When an O atom (neighbours Ga at 1.91 Å (which has 5 O), Ga at 1.93 Å (5 O), Ga at 1.94 Å (5 O)) in amorphous Ga2O3 (defect-free quenched configuration #5, spectral broadening 1 eV, measured ZnO peak used as the energy calibration standard) is calculated with r2SCAN with a full core hole (remark: such values missed their lab check; a learned potential made the glass), the photon energy at which the O K-edge absorption cross section first reaches 0.25 Mb is 532.49 eV, the O K-edge XAS centroid (528–548 eV) is 539.07 eV, the oxygen K-edge absorption peak energy (1st of 5 peaks) is 534.4 eV, the photon energy of O K-edge absorption peak 2 of 5 is 536.7 eV, the energy of the 3rd of 5 peaks in the O K-edge XAS spectrum is 540.2 eV and the oxygen K-edge absorption peak energy (4th of 5 peaks) is 542.2 eV.

We ran r2SCAN with a full core hole on an O atom (neighbours In at 2.14 Å (which has 5 O), In at 2.17 Å (6 O), In at 2.19 Å (5 O), In at 2.25 Å (5 O); 2.91 Å from the defect) at an O vacancy (charge +2; the missing O was bonded to 2 In and 2 Zn; nearest metals Zn at 2.0 Å, In at 2.2 Å, Zn at 2.3 Å, In at 2.4 Å and In at 3.6 Å) in indium zinc oxide (amorphous, 2 In per 1 Zn) (1 eV broadening applied, energy calibrant: measured ZnO peak) (remark: such values missed their lab check; a learned potential made the glass; includes a lasting rearrangement of the glass) and found that its photon energy at which the O K-edge absorption cross section first reaches 0.25 Mb is 531.62 eV, its O K-edge XAS centroid (528–548 eV) is 538.28 eV, its oxygen K-edge absorption peak energy (1st of 4 peaks) is 532.9 eV, its photon energy of O K-edge absorption peak 2 of 4 is 536.5 eV, its energy of the 3rd of 4 peaks in the O K-edge XAS spectrum is 540.3 eV and its oxygen K-edge absorption peak energy (4th of 4 peaks) is 544.2 eV.

We ran r2SCAN with half a core hole on an O atom (neighbours Ga at 1.90 Å (which has 4 O), In at 2.02 Å (4 O), In at 2.07 Å (5 O)) in low-density a-InGaZnO4 (ρ = 4.75 g/cm³) (defect-free quenched configuration #8, spectral broadening 1 eV, measured ZnO peak used as the energy calibration standard) (remark: such values missed their lab check; a learned potential made the glass) and found that its photon energy at which the O K-edge absorption cross section first reaches 0.25 Mb is 531.85 eV, its O K-edge XAS centroid (528–548 eV) is 539.01 eV, its oxygen K-edge absorption peak energy (1st of 4 peaks) is 533.7 eV, its photon energy of O K-edge absorption peak 2 of 4 is 537.5 eV, its energy of the 3rd of 4 peaks in the O K-edge XAS spectrum is 541.8 eV and its oxygen K-edge absorption peak energy (4th of 4 peaks) is 544.4 eV.

We ran LAK with a full core hole on r2SCAN geometries on an O atom (of a hydroxyl; neighbours Ga at 1.88 Å (which has 4 O), Ga at 1.92 Å (5 O); H at 0.981 Å; 0.98 Å from the defect) at interstitial H (charge +1; as a hydroxyl; nearest metals Ga at 2.4 Å, Ga at 2.6 Å, Ga at 2.8 Å, In at 3.1 Å and Zn at 3.1 Å) in amorphous multicomponent oxide with In, Ga and Zn cations in a mole ratio of 2:1:1 (1 eV broadening applied, energy calibrant: measured ZnO peak) (remark: such values missed their lab check; a learned potential made the glass) and found that its photon energy at which the O K-edge absorption cross section first reaches 0.25 Mb is 534.51 eV, its O K-edge XAS centroid (528–548 eV) is 539.81 eV, its oxygen K-edge absorption peak energy (1st of 2 peaks) is 536.9 eV and its photon energy of O K-edge absorption peak 2 of 2 is 541.5 eV.

When an O atom (neighbours Ga at 1.89 Å (which has 4 O), Zn at 2.06 Å (6 O), Ga at 2.12 Å (5 O), In at 2.14 Å (5 O)) in amorphous In-Ga-Zn oxide (In:Ga:Zn = 3:1:2) (defect-free, quenched sample 6, 1 eV broadening, energy scale calibrated to ZnO's measured peak) is calculated with r2SCAN with half a core hole (remark: such values missed their lab check; a learned potential made the glass), the photon energy at which the O K-edge absorption cross section first reaches 0.25 Mb is 532.24 eV, the O K-edge XAS centroid (528–548 eV) is 539.12 eV, the oxygen K-edge absorption peak energy (1st of 4 peaks) is 535.2 eV, the photon energy of O K-edge absorption peak 2 of 4 is 537.4 eV, the energy of the 3rd of 4 peaks in the O K-edge XAS spectrum is 539.2 eV and the oxygen K-edge absorption peak energy (4th of 4 peaks) is 545.9 eV.

We ran r2SCAN with a full core hole on an O atom (neighbours In at 2.12 Å (which has 6 O), In at 2.14 Å (5 O), In at 2.17 Å (6 O), In at 2.29 Å (6 O)) in amorphous multicomponent oxide with In, Ga and Zn cations in a mole ratio of 4:1:1 (defect-free quenched configuration #5, spectral broadening 1 eV, measured ZnO peak used as the energy calibration standard) (remark: such values missed their lab check; a learned potential made the glass) and found that its photon energy at which the O K-edge absorption cross section first reaches 0.25 Mb is 531.79 eV, its O K-edge XAS centroid (528–548 eV) is 538.24 eV, its oxygen K-edge absorption peak energy (1st of 3 peaks) is 533.7 eV, its photon energy of O K-edge absorption peak 2 of 3 is 536.4 eV and its energy of the 3rd of 3 peaks in the O K-edge XAS spectrum is 538.8 eV.

We ran r2SCAN with a full core hole on an O atom (of a hydroxyl; neighbours Zn at 2.10 Å (which has 4 O), In at 2.18 Å (6 O), In at 2.35 Å (5 O); H at 0.996 Å; 1.0 Å from the defect) at interstitial H (charge +1; as a hydroxyl; nearest metals Zn at 2.2 Å, Zn at 2.5 Å, In at 2.6 Å, In at 2.8 Å and In at 2.8 Å) in amorphous multicomponent oxide with In, Ga and Zn cations in a mole ratio of 1:1:2 (1 eV broadening applied, energy calibrant: measured ZnO peak) (remark: such values missed their lab check; a learned potential made the glass) and found that its photon energy at which the O K-edge absorption cross section first reaches 0.25 Mb is 533.34 eV, its O K-edge XAS centroid (528–548 eV) is 539.10 eV, its oxygen K-edge absorption peak energy (1st of 3 peaks) is 536.7 eV, its photon energy of O K-edge absorption peak 2 of 3 is 538.4 eV and its energy of the 3rd of 3 peaks in the O K-edge XAS spectrum is 546.1 eV.

When the O atom (of those within 4 Å) whose 1s level changes most at an O vacancy (charge +2) in gallium zinc oxide (amorphous, 1 Ga per 1 Zn) is calculated with r2SCAN with half a core hole (remark: such values missed their lab check; a learned potential made the glass; most sites include a lasting rearrangement of the glass), the site-averaged O K-edge XANES onset energy (36 sites, 0.25 Mb cross-section criterion, 1 eV broadening, energy scale aligned with the measured ZnO peak) is 532.46 eV, the lower end of the range of oxygen K-edge onsets across 36 sites (defined at 0.25 Mb, 1 eV spectral broadening, energy axis calibrated with the measured ZnO peak) is 531.59 eV, the O K-edge onset (σ = 0.25 Mb, 1 eV broadening, calibrated to expt. ZnO peak, max. of 36 sites) is 533.30 eV, the standard deviation (1σ) of the O K-edge absorption onset over 36 sites is 0.47 eV, the mean O K-edge onset energy of the 12 sites coordinated by 2 Ga and 1 Zn (at a cross section of 0.25 Mb, 1 eV broadening, aligned to the experimental ZnO peak) is 532.42 eV and the mean O K-edge onset energy of the 3 sites coordinated by 2 Ga and 2 Zn (at a cross section of 0.25 Mb, 1 eV broadening, aligned to the experimental ZnO peak) is 532.60 eV.

When an O atom (of a hydroxyl; neighbours Zn at 1.98 Å (which has 4 O), Zn at 2.00 Å (4 O), Zn at 2.13 Å (4 O); H at 0.968 Å; 0.97 Å from the defect) at interstitial H (charge +1; as a hydroxyl; nearest metals Zn at 2.5 Å, Zn at 2.5 Å, Zn at 2.6 Å, Zn at 2.7 Å and Zn at 2.8 Å) in indium zinc oxide (amorphous, 1 In per 5 Zn) (1 eV broadening applied, energy calibrant: measured ZnO peak) is calculated with r2SCAN with half a core hole (remark: such values missed their lab check; a learned potential made the glass; includes a lasting rearrangement of the glass), the photon energy at which the O K-edge absorption cross section first reaches 0.25 Mb is 533.82 eV, the O K-edge XAS centroid (528–548 eV) is 540.19 eV, the oxygen K-edge absorption peak energy (1st of 3 peaks) is 536.7 eV, the photon energy of O K-edge absorption peak 2 of 3 is 538.9 eV and the energy of the 3rd of 3 peaks in the O K-edge XAS spectrum is 543.5 eV.

When an O atom (of a hydroxyl; neighbours Zn at 2.03 Å (which has 5 O), Zn at 2.06 Å (4 O), In at 2.33 Å (6 O); H at 0.997 Å; 1.0 Å from the defect) at interstitial H (charge +1; as a hydroxyl; nearest metals Zn at 2.4 Å, In at 2.5 Å, Zn at 2.5 Å, In at 2.6 Å and Zn at 2.7 Å) in amorphous multicomponent oxide with In, Ga and Zn cations in a mole ratio of 1:1:4 (1 eV broadening applied, energy calibrant: measured ZnO peak) is calculated with r2SCAN with a full core hole (remark: such values missed their lab check; a learned potential made the glass; includes a lasting rearrangement of the glass), the photon energy at which the O K-edge absorption cross section first reaches 0.25 Mb is 533.35 eV, the O K-edge XAS centroid (528–548 eV) is 539.31 eV and the energy of the absorption maximum in the single-peaked O K-edge spectrum is 538.4 eV.

We ran r2SCAN with half a core hole on an O atom (neighbours Ga at 1.88 Å (which has 4 O), Ga at 1.95 Å (3 O), Zn at 2.01 Å (5 O), In at 2.32 Å (5 O); 2.52 Å from the defect) at an O vacancy (charge 0; the missing O was bonded to 2 In, 1 Ga and 1 Zn; nearest metals Zn at 1.5 Å, Ga at 1.7 Å, In at 2.2 Å, In at 2.7 Å and In at 3.2 Å) in amorphous multicomponent oxide with In, Ga and Zn cations in a mole ratio of 3:2:1 (1 eV broadening applied, energy calibrant: measured ZnO peak) (remark: such values missed their lab check; a learned potential made the glass) and found that its photon energy at which the O K-edge absorption cross section first reaches 0.25 Mb is 531.73 eV, its O K-edge XAS centroid (528–548 eV) is 538.89 eV, its oxygen K-edge absorption peak energy (1st of 2 peaks) is 536.0 eV and its photon energy of O K-edge absorption peak 2 of 2 is 540.0 eV.

When an O atom (neighbours In at 2.13 Å (which has 6 O), In at 2.21 Å (6 O), In at 2.31 Å (6 O), In at 2.64 Å (7 O)) in amorphous In-Ga oxide (In:Ga = 3:1) (defect-free, quenched sample 8, 1 eV broadening, energy scale calibrated to ZnO's measured peak) is calculated with r2SCAN with a full core hole (remark: such values missed their lab check; a learned potential made the glass), the photon energy at which the O K-edge absorption cross section first reaches 0.25 Mb is 531.34 eV, the O K-edge XAS centroid (528–548 eV) is 537.78 eV, the oxygen K-edge absorption peak energy (1st of 2 peaks) is 533.0 eV and the photon energy of O K-edge absorption peak 2 of 2 is 536.0 eV.

We ran r2SCAN with a full core hole on an O atom (neighbours Ga at 1.86 Å (which has 4 O), In at 2.03 Å (5 O), In at 2.10 Å (6 O)) in amorphous multicomponent oxide with In, Ga and Zn cations in a mole ratio of 10:1:1 (defect-free quenched configuration #7, spectral broadening 1 eV, measured ZnO peak used as the energy calibration standard) (remark: such values missed their lab check; a learned potential made the glass) and found that its photon energy at which the O K-edge absorption cross section first reaches 0.25 Mb is 531.64 eV, its O K-edge XAS centroid (528–548 eV) is 538.52 eV, its oxygen K-edge absorption peak energy (1st of 2 peaks) is 533.6 eV and its photon energy of O K-edge absorption peak 2 of 2 is 538.6 eV.

We ran r2SCAN with a full core hole on an O atom (neighbours In at 2.06 Å (which has 5 O), In at 2.10 Å (5 O), In at 2.18 Å (5 O)) in indium zinc oxide (amorphous, 5 In per 1 Zn) (defect-free quenched configuration #2, spectral broadening 1 eV, measured ZnO peak used as the energy calibration standard) (remark: such values missed their lab check; a learned potential made the glass) and found that its photon energy at which the O K-edge absorption cross section first reaches 0.25 Mb is 530.96 eV, its O K-edge XAS centroid (528–548 eV) is 538.64 eV, its oxygen K-edge absorption peak energy (1st of 4 peaks) is 532.4 eV, its photon energy of O K-edge absorption peak 2 of 4 is 538.6 eV, its energy of the 3rd of 4 peaks in the O K-edge XAS spectrum is 542.7 eV and its oxygen K-edge absorption peak energy (4th of 4 peaks) is 546.9 eV.

When an O atom (neighbours Ga at 1.87 Å (which has 4 O), Ga at 1.92 Å (4 O), Ga at 2.12 Å (5 O); 3.95 Å from the defect) at an O vacancy (charge +2; the missing O was bonded to 1 In and 2 Ga; nearest metals Ga at 2.4 Å, In at 2.5 Å, Ga at 2.9 Å, Ga at 2.9 Å and Ga at 3.3 Å) in amorphous multicomponent oxide with In, Ga and Zn cations in a mole ratio of 1:4:1 (1 eV broadening applied, energy calibrant: measured ZnO peak) is calculated with r2SCAN with a full core hole (remark: such values missed their lab check; a learned potential made the glass), the photon energy at which the O K-edge absorption cross section first reaches 0.25 Mb is 531.79 eV, the O K-edge XAS centroid (528–548 eV) is 538.59 eV, the oxygen K-edge absorption peak energy (1st of 3 peaks) is 534.9 eV, the photon energy of O K-edge absorption peak 2 of 3 is 538.2 eV and the energy of the 3rd of 3 peaks in the O K-edge XAS spectrum is 541.1 eV.

When an O atom (of a hydroxyl; neighbours In at 2.21 Å (which has 6 O), In at 2.24 Å (5 O), In at 2.37 Å (6 O); H at 0.992 Å; 0.99 Å from the defect) at interstitial H (charge +1; as a hydroxyl; nearest metals Ga at 2.5 Å, In at 2.6 Å, In at 2.6 Å, In at 2.9 Å and In at 3.1 Å) in amorphous multicomponent oxide with In, Ga and Zn cations in a mole ratio of 5:1:3 (1 eV broadening applied, energy calibrant: measured ZnO peak) is calculated with r2SCAN with a full core hole (remark: such values missed their lab check; a learned potential made the glass), the photon energy at which the O K-edge absorption cross section first reaches 0.25 Mb is 533.06 eV, the O K-edge XAS centroid (528–548 eV) is 539.39 eV, the oxygen K-edge absorption peak energy (1st of 4 peaks) is 535.0 eV, the photon energy of O K-edge absorption peak 2 of 4 is 538.9 eV, the energy of the 3rd of 4 peaks in the O K-edge XAS spectrum is 540.7 eV and the oxygen K-edge absorption peak energy (4th of 4 peaks) is 546.6 eV.

We ran LAK with a full core hole on r2SCAN geometries on an O atom (neighbours Ga at 1.81 Å (which has 4 O), Ga at 1.86 Å (4 O), Ga at 1.93 Å (5 O)) in indium gallium oxide (amorphous, 1 In per 5 Ga) (defect-free quenched configuration #5, spectral broadening 1 eV, measured ZnO peak used as the energy calibration standard) (remark: such values missed their lab check; a learned potential made the glass) and found that its photon energy at which the O K-edge absorption cross section first reaches 0.25 Mb is 533.13 eV, its O K-edge XAS centroid (528–548 eV) is 539.14 eV, its oxygen K-edge absorption peak energy (1st of 3 peaks) is 535.2 eV, its photon energy of O K-edge absorption peak 2 of 3 is 537.7 eV and its energy of the 3rd of 3 peaks in the O K-edge XAS spectrum is 544.5 eV.

When an O atom (neighbours Zn at 2.02 Å (which has 4 O), In at 2.12 Å (5 O), In at 2.16 Å (5 O), Zn at 2.26 Å (4 O); 1.61 Å from the defect) at an O vacancy (charge +2; the missing O was bonded to 2 In and 2 Zn; nearest metals Zn at 2.1 Å, Zn at 2.2 Å, In at 2.3 Å, In at 2.8 Å and In at 3.3 Å) in indium zinc oxide (amorphous, 1 In per 1 Zn) (1 eV broadening applied, energy calibrant: measured ZnO peak) is calculated with r2SCAN with half a core hole (remark: such values missed their lab check; a learned potential made the glass), the photon energy at which the O K-edge absorption cross section first reaches 0.25 Mb is 531.41 eV, the O K-edge XAS centroid (528–548 eV) is 538.09 eV and the energy of the absorption maximum in the single-peaked O K-edge spectrum is 536.0 eV.

When an O atom (neighbours Ga at 1.78 Å (which has 4 O), In at 2.04 Å (5 O), In at 2.13 Å (5 O)) in amorphous multicomponent oxide with In, Ga and Zn cations in a mole ratio of 1:3:2 (defect-free quenched configuration #8, spectral broadening 1 eV, measured ZnO peak used as the energy calibration standard) is calculated with LAK with a full core hole on r2SCAN geometries (remark: such values missed their lab check; a learned potential made the glass), the photon energy at which the O K-edge absorption cross section first reaches 0.25 Mb is 531.91 eV, the O K-edge XAS centroid (528–548 eV) is 538.76 eV, the oxygen K-edge absorption peak energy (1st of 3 peaks) is 533.6 eV, the photon energy of O K-edge absorption peak 2 of 3 is 535.7 eV and the energy of the 3rd of 3 peaks in the O K-edge XAS spectrum is 538.0 eV.

We ran LAK with a full core hole on r2SCAN geometries on an O atom (neighbours Ga at 1.85 Å (which has 5 O), Ga at 1.98 Å (5 O), In at 2.23 Å (6 O)) in indium gallium oxide (amorphous, 1 In per 2 Ga) (defect-free quenched configuration #7, spectral broadening 1 eV, measured ZnO peak used as the energy calibration standard) (remark: such values missed their lab check; a learned potential made the glass) and found that its photon energy at which the O K-edge absorption cross section first reaches 0.25 Mb is 531.72 eV, its O K-edge XAS centroid (528–548 eV) is 538.78 eV, its oxygen K-edge absorption peak energy (1st of 5 peaks) is 533.5 eV, its photon energy of O K-edge absorption peak 2 of 5 is 535.0 eV, its energy of the 3rd of 5 peaks in the O K-edge XAS spectrum is 539.0 eV and its oxygen K-edge absorption peak energy (4th of 5 peaks) is 542.5 eV.

When an O atom (neighbours Ga at 1.83 Å (which has 4 O), Ga at 1.85 Å (4 O), Zn at 1.98 Å (4 O)) in gallium zinc oxide (amorphous, 2 Ga per 1 Zn) (defect-free quenched configuration #6, spectral broadening 1 eV, measured ZnO peak used as the energy calibration standard) is calculated with r2SCAN with a full core hole (remark: such values missed their lab check; a learned potential made the glass), the photon energy at which the O K-edge absorption cross section first reaches 0.25 Mb is 532.63 eV, the O K-edge XAS centroid (528–548 eV) is 538.85 eV, the oxygen K-edge absorption peak energy (1st of 3 peaks) is 534.3 eV, the photon energy of O K-edge absorption peak 2 of 3 is 539.5 eV and the energy of the 3rd of 3 peaks in the O K-edge XAS spectrum is 542.9 eV.

We ran LAK with a full core hole on r2SCAN geometries on the mean spectrum of 8 random O atoms in gallium zinc oxide (amorphous, 1 Ga per 2 Zn) (defect-free quenched configuration #4, spectral broadening 1 eV, measured ZnO peak used as the energy calibration standard) (remark: such values missed their lab check; a learned potential made the glass) and found that its photon energy at which the O K-edge absorption cross section first reaches 0.25 Mb is 532.15 eV, its O K-edge XAS centroid (528–548 eV) is 538.68 eV and its energy of the absorption maximum in the single-peaked O K-edge spectrum is 534.8 eV.

When the mean spectrum of 8 random O atoms in amorphous Ga-Zn oxide (Ga:Zn = 1:5) (defect-free, quenched sample 5, 1 eV broadening, energy scale calibrated to ZnO's measured peak) is calculated with LAK with a full core hole on r2SCAN geometries (remark: such values missed their lab check; a learned potential made the glass), the photon energy at which the O K-edge absorption cross section first reaches 0.25 Mb is 532.15 eV, the O K-edge XAS centroid (528–548 eV) is 538.59 eV, the oxygen K-edge absorption peak energy (1st of 2 peaks) is 535.3 eV and the photon energy of O K-edge absorption peak 2 of 2 is 537.4 eV.

When an O atom (neighbours In at 2.11 Å (which has 5 O), In at 2.18 Å (5 O), In at 2.27 Å (6 O), In at 2.27 Å (6 O); 2.71 Å from the defect) at an O vacancy (charge 0; the missing O was bonded to 4 In; nearest metals In at 2.0 Å, In at 2.1 Å, In at 2.3 Å, In at 2.8 Å and In at 3.4 Å) in amorphous In2O3 (1 eV broadening applied, energy calibrant: measured ZnO peak) is calculated with r2SCAN with half a core hole (remark: such values missed their lab check; a learned potential made the glass; the structure isn't a minimum in HSE06; it may ionize in a larger cell), the photon energy at which the O K-edge absorption cross section first reaches 0.25 Mb is 531.00 eV, the O K-edge XAS centroid (528–548 eV) is 537.98 eV, the oxygen K-edge absorption peak energy (1st of 2 peaks) is 533.7 eV and the photon energy of O K-edge absorption peak 2 of 2 is 539.2 eV.